Simulation summary

At the r2SCAN level, trigonal MoReS₃Se (P3m1) shows a spin polarization P close to the Fermi level of 65.99 % and a largest single-site spin moment (m_max) of 0.779 μB.
At the PBEsol level, Y3CoZn2 (P4/mmm) (at 3 GPa) shows a spin polarization P close to the Fermi level of -11.70 %, a largest single-site spin moment (m_max) of 0.649 μB, a magnetocrystalline anisotropy energy (positive for an easy axis) of 0.006 meV atom⁻¹, a MAE per unit volume (positive for easy-axis anisotropy) of 0.051 MJ/m³ and a μ_orb of the most magnetic element of 0.048 μB.